dicobalt hexacarbonyl tert-butylacetylene adsorbed on amorphous SiO2 with 4.1 Si-CH3 per nm², associative (non-dissociative) adsorption at 0.69 nm⁻² | r2SCAN+rVV10 (remark: not checked against measurements; one small patch, and a learned potential made the glass) | E_slab+ads − E_slab − E_ads,free: -0.72 eV
Si2Cl6(ads) on TiN(111) with NH termination, one NH on every next nitrogen lattice site, associative (non-dissociative) adsorption at 1.08 nm⁻² | rev-vdW-DF2 (remark: not checked against measurements; an idealized termination) | E_slab+ads − E_slab − E_ads,free: -0.46 eV